Calculated properties

Q: What does DD-r2SCAN give for a defect pair of H at an interstitial site and Te replacing As (Hᵢ–Te(As)) in AlAs (aluminum arsenide) (energetically preferred configuration in each charge state) (remark: not checked against measurements)?
A: The elastic dipole P at charge 0, with P_ij = P δ_ij (positive for expansion of the host) is 6.0 eV.

Task: estimate the DFT (PBEsol) result for a substitutional Hf dopant (Hf(Co)) in Co (cobalt) in Fm3̄m (remark: the same calculation in RPBE missed its lab check).
Answer: isotropic elastic dipole (positive for lattice expansion) 12.1 eV

Q: What does DFT (r2SCAN) give for interstitial Al in cubic BAs in F-43m (in the lowest form on its migration path) (remark: not checked against measurements)?
A: The elastic dipole P at charge +3, Fermi level at the valence band maximum, with P_ij = P δ_ij (positive for expansion of the host) is 15.1 eV.

Task: estimate the hybrid DFT (HSE06) result for Re replacing In (Re(In)) in InP (indium phosphide) (energetically preferred configuration in each charge state).
Answer: elastic dipole P at charge 0, with P_ij = P δ_ij (positive for expansion of the host) -6.4 eV

Task: estimate the hybrid DFT (HSE06) result for interstitial Co in zinc-blende GaAs in F-43m (in its lowest form at each charge).
Answer: elastic dipole P at charge +1, Fermi level at the valence band maximum, with P_ij = P δ_ij (positive for expansion of the host) 3.2 eV

Task: estimate the DD-r2SCAN result for Ir replacing Ga (Ir(Ga)) in GaP (gallium phosphide) (energetically preferred configuration in each charge state) (remark: the spin is unsure; not checked against measurements).
Answer: elastic dipole P at charge -1, Fermi level at the valence band maximum, with P_ij = P δ_ij (positive for expansion of the host) -1.6 eV

Task: estimate the RPBE result for a substitutional Sb dopant (Sb(Ni)) in Ni (nickel) (remark: this method missed its lab check).
Answer: isotropic elastic dipole (positive for lattice expansion) 9.9 eV

Task: estimate the DFT (PBEsol) result for B on C's site next to a vacancy of C in rock-salt TaC in Fm-3m (in the lowest form on its migration path) (remark: a rival form or path lies close; not checked against measurements).
Answer: isotropic elastic dipole (positive for lattice expansion) 0.3 eV